Calculated properties

With DFT (LDA), we obtain for PbZnEr [F-43m, no. 216] (remark: not the ground state) a density of states within about 0.2 eV of the Fermi level of 5.377 states/eV per atom, a mean Fermi velocity of 0.365 10⁵ m/s, a spin polarisation near the Fermi level of -95.95 % and a largest spin moment on one atom of 2.291 μB.